Calculated properties

compound & symmetry & system & functional & result \\
\hline
cubic Zr3HfP4 & Pm-3m, #221 & neutral vacancy on the Zr sublattice, 32-atom simulation cell & r2SCAN+SOC & near-Fermi-level density of states (DOS, window half-width ≈ 0.4 eV) 0.420 states/eV per atom \\
orthorhombic PdCs2H2 & Pnnm, #58 & - & HSE & lattice parameter a 7.068 angstrom; unit-cell parameter b 8.560 angstrom; cell parameter along the c axis 5.531 angstrom; theoretical density 3.714 g/cm³; average nearest-neighbor distance 2.240 angstrom; shortest interatomic contact 1.685 angstrom \\